Formula, Space group, Method, Result
BaTi2F10, C2/c, r2SCAN, barium 5p occupation number per atom 6.0; band center ε_5p − E_VBM of occupied Ba states -8.25 eV; titanium 3d occupation number per atom 1.7; band center ε_3d − E_VBM of occupied Ti states -2.86 eV; fluorine 2p occupation number per atom 5.6; band center ε_2p − E_VBM of occupied F states -1.71 eV
Ba₃YBi₂O₉, "P-3m1, trigonal", r2SCAN, bismuth 6p occupation number per atom 1.2; occupied Bi 6p band center relative to the Fermi level -5.32 eV; oxygen 2p occupation number per atom 5.1; occupied O 2p band center relative to the Fermi level -3.25 eV
Hf2InB, P63/mmc, r2SCAN, boron 2p occupation number per atom 2.7; occupied B 2p band center relative to the Fermi level -1.81 eV
zinc-blende GaAs, F-43m, r2SCAN, gallium 4s occupation number per atom 1.1; band center ε_4s − E_VBM of occupied Ga states -6.99 eV; gallium 4p occupation number per atom 1.8; arsenic 4s occupation number per atom 1.4; band center ε_4s − E_VBM of occupied As states -11.02 eV; arsenic 4p occupation number per atom 3.6
CsRbIn₂Cl₄, "P2/m, monoclinic", r²SCAN+rVV10, indium 5p occupation number per atom 0.7; chlorine 3p occupation number per atom 5.6; band center ε_3p − E_VBM of occupied Cl states -2.47 eV
C₄H₈N₄O₂, "P-1, triclinic", r²SCAN+rVV10, nitrogen 2p occupation number per atom 4.0; band center ε_2p − E_VBM of occupied N states -5.37 eV
LaCdTl, P63/mmc, r2SCAN, lanthanum 5d occupation number per atom 2.2; occupied La 5d band center relative to the Fermi level -1.84 eV; lanthanum 4f occupation number per atom 0.1; occupied La 4f band center relative to the Fermi level -1.21 eV; cadmium 4d occupation number per atom 9.9; occupied Cd 4d band center relative to the Fermi level -9.14 eV
HfFe₂P₂, "P-3m1, trigonal", r2SCAN, hafnium 5d occupation number per atom 3.2; occupied Hf 5d band center relative to the Fermi level -3.54 eV; iron 3d occupation number per atom 6.9; occupied Fe 3d band center relative to the Fermi level -2.55 eV; phosphorus 3p occupation number per atom 3.8; occupied P 3p band center relative to the Fermi level -4.92 eV
Rb₂ReI₂Br₄, "I4/m, tetragonal", r²SCAN+rVV10, bromine 4p occupation number per atom 5.4; band center ε_4p − E_VBM of occupied Br states -2.24 eV
Mg3Zr5, Cmmm, r2SCAN, zirconium 4d occupation number per atom 3.4; occupied Zr 4d band center relative to the Fermi level -1.17 eV
Nb₁₀Sn₃Ge₃, "Fmm2, orthorhombic", r2SCAN, germanium 4s occupation number per atom 1.2; occupied Ge 4s band center relative to the Fermi level -9.67 eV; germanium 4p occupation number per atom 2.8; occupied Ge 4p band center relative to the Fermi level -3.85 eV
NiPt(NH₃)₄(C₂O₄)₂·4H₂O, "I222, orthorhombic", r²SCAN+U+rVV10, nitrogen 2p occupation number per atom 4.3; band center ε_2p − E_VBM of occupied N states -6.07 eV; hydrogen 1s occupation number per atom 0.4; band center ε_1s − E_VBM of occupied H states -7.35 eV; nickel 3d occupation number per atom 8.2; band center ε_3d − E_VBM of occupied Ni states -2.30 eV
La₈GaBi₅, "I-4, tetragonal", r²SCAN+rVV10, lanthanum 5d occupation number per atom 2.1; occupied La 5d band center relative to the Fermi level -1.91 eV; lanthanum 4f occupation number per atom 0.1; occupied La 4f band center relative to the Fermi level -1.49 eV; gallium 4s occupation number per atom 1.2; occupied Ga 4s band center relative to the Fermi level -5.65 eV
Ba₂Ca₃Si₇, "P-62m, hexagonal", r2SCAN, barium 5p occupation number per atom 6.0; occupied Ba 5p band center relative to the Fermi level -13.60 eV; silicon 3p occupation number per atom 3.4; occupied Si 3p band center relative to the Fermi level -3.06 eV
Pd₉Sn₂Sb, "P4/mmm, tetragonal", r2SCAN, palladium 4d occupation number per atom 9.4; occupied Pd 4d band center relative to the Fermi level -3.14 eV; tin 5s occupation number per atom 1.4; occupied Sn 5s band center relative to the Fermi level -7.95 eV; tin 5p occupation number per atom 2.4; occupied Sn 5p band center relative to the Fermi level -4.58 eV
LuWO₄, "P2/c, monoclinic", r²SCAN+U, lutetium 5d occupation number per atom 1.1; band center ε_5d − E_VBM of occupied Lu states -5.40 eV; lutetium 4f occupation number per atom 14; band center ε_4f − E_VBM of occupied Lu states -3.85 eV; tungsten 5d occupation number per atom 3.3; band center ε_5d − E_VBM of occupied W states -5.47 eV